First-principles data

At the DFT (PBEsol) level, MgZnTe2 (R3m) (-1.5% uniaxial strain along [11-20], other dimensions held) shows a mean NN distance of 2.658 angstrom, a shortest Zn–X distance (X in the first shell) of 2.623 angstrom and a maximum distance from Zn to its first-shell neighbors of 2.665 angstrom. At the PET-MAD-S 1.6 (machine-learned potential) level, ordered HfS$_{1.25}$Te$_{0.25}$Se$_{0.5}$ (Cm, No. 8) shows a ΔH$_{f}$ of -1.65 eV atom⁻¹. According to revPBE, rutile TaO2 (P42/mnm) has a density of electronic states g(E) within roughly 0.2 eV on either side of the Fermi level of 0.375 states/eV per atom. According to DFT-LDA, YSc$_{3}$AlN$_{5}$ (R3m, No. 160) has a calculated band gap of 0.00 eV.